Simulation summary

Calculations on the lead calcium cadmium oxide PbCaCd2O4 (P4/mmm) with SevenNet-0 (machine-learned potential) yield a formation energy of -1.29 eV/atom.
Calculations on an atomically thin sheet of Au2Te2Se (at the lattice parameters of Bi2Te2Se) with PBEsol yield a workfunction of 4.89 eV.
With PBE, we obtain for δ3-molybdenum mononitride (uniaxial [0001] strain of +0.75%) (remark: doubtful) an energy difference ΔE with respect to the unstrained lattice of 0.930 meV per atom.
With EAM (force field), we obtain for intermetallic FeNi2 (I4/mmm) a ΔE relative to Cmmm of 10.59 meV per atom.
With LDA, we obtain for Mn2OS (R-3m) (FM) a DOS near EF (about ±0.4 eV) of 0.534 states/eV per atom, a spin polarization P close to the Fermi level of -0.79 % and a largest single-site spin moment (m_max) of 3.990 Bohr magnetons.
With PBE+D3(BJ), we obtain for the silver gold oxide AgAu3O8 (Amm2) a DOS near EF (about ±0.4 eV) of 0.329 states/eV per atom.
With PBE0, we obtain for theta-aluminum(III) oxide (uniaxial [010] strain of +1%) a calculated band-gap energy of 6.96 eV. Measurements on unstrained Al2O3 (θ, C2/m) find a band gap of 7.4 eV.
Calculations on tetra-auricupride (CuAu) (under an applied pressure of 4.5 GPa) with WC yield a DOS near EF (about ±0.2 eV) of 0.304 states/eV per atom and a mean carrier speed at the Fermi energy of 10.78 10⁵ m/s.